Simulation summary

gas-phase reaction [Mg(OH)2]2 → 2 Mg(OH)2 / a collision-limit estimate on CCSD(T)//PBE0-D3(BJ) (remark: not checked against measurements) / log10 of the upper-bound first-order rate constant (s⁻¹) in the high-pressure limit at 200 °C: -13.0 / log10 of the upper-bound first-order rate constant (s⁻¹) in the high-pressure limit at 300 °C: -7.5 / log10 of the upper-bound first-order rate constant (s⁻¹) in the high-pressure limit at 400 °C: -3.6
gas-phase reaction Ag(guan) → Ag + guan, guan: N,N'-diisopropyl-2-dimethylamidoguanidinato / a collision-limit estimate on ωB97M-V//PBE0-D3(BJ) (remark: not checked against measurements) / log10 of the upper-bound first-order rate constant (s⁻¹) in the high-pressure limit at 200 °C: -5.5 / log10 of the upper-bound first-order rate constant (s⁻¹) in the high-pressure limit at 300 °C: -1.6 / log10 of the upper-bound first-order rate constant (s⁻¹) in the high-pressure limit at 400 °C: 1.1
gas-phase reaction Hf(NMe2)3(OtBu) → Hf(NMe2)3 + OtBu / a collision-limit estimate on CCSD(T)//PBE0-D3(BJ) (remark: not checked against measurements) / log10 of the upper-bound first-order rate constant (s⁻¹) in the high-pressure limit at 200 °C: -39.4 / log10 of the upper-bound first-order rate constant (s⁻¹) in the high-pressure limit at 300 °C: -29.1 / log10 of the upper-bound first-order rate constant (s⁻¹) in the high-pressure limit at 400 °C: -21.9
gas-phase reaction Ru(PhEt)(C4H6) → Ru(PhEt) + butadiene, C4H6: butadiene, PhEt: ethylbenzene / a collision-limit estimate on r²SCAN-D4//PBE0-D3(BJ) (remark: not checked against measurements) / log10 of the upper-bound first-order rate constant (s⁻¹) in the high-pressure limit at 200 °C: -18.7 / log10 of the upper-bound first-order rate constant (s⁻¹) in the high-pressure limit at 300 °C: -11.8 / log10 of the upper-bound first-order rate constant (s⁻¹) in the high-pressure limit at 400 °C: -7.0